First-principles data

With PBEsol on HSE06 geometries, we obtain for bismuth substituting for aluminum in alpha-Al2O3 (R-3c) (charge -1, spin 1/2, about C3 symmetry, nucleus: O with 3 Al at 1.80 to 1.91 Å, 2.6 Å from the atom with the most spin, mean of 3 alike) a ¹⁷O isotropic hyperfine coupling constant of -49.8 MHz, an anisotropic ¹⁷O hyperfine coupling constant b (A∥ = a + 2b) of -7.06 MHz, a quadrupolar coupling constant χ of oxygen-17 of 2.78 MHz and a Voronoi spin population of the atom of 0.060 electrons.

With HSE06 hybrid DFT, we obtain for vanadium substituting for zirconium in monoclinic ZrO2 (charge +2, spin 1/2, about C1 symmetry, nucleus: O with 1 V at 1.71 Å and 2 Zr at 2.28 to 2.45 Å, 2.6 Å from the atom with the most spin) (remark: a lower, rearranged state exists) a ¹⁷O isotropic hyperfine coupling constant of -4.73 MHz, an anisotropic ¹⁷O hyperfine coupling constant b (A∥ = a + 2b) of -4.26 MHz, a quadrupolar coupling constant χ of oxygen-17 of -1.82 MHz, an EFG asymmetry parameter η of 0.48, a Voronoi spin population of the atom of 0.023 electrons and a l = 0 projected spin population in the atom's PAW sphere of 0.001 electrons.